DFT results

the α-MoO₃(010)-supported Co_5 cluster (bare support) (most stable horizontal arrangement) was studied in r2SCAN+rVV10 (remark: an atom lies within the surface; the flat form isn't level), where its closest Co···Co contact within the cluster equals 2.43 Å, its closest contact with a surface O atom equals 1.80 Å, its qB(cluster) equals 4.23 e, its total Hirshfeld spin moment of the cluster equals 8.3 μ_B and its E_adh (vs. isolated cluster at its as-adsorbed geometry, positive if bound) equals 12.01 eV.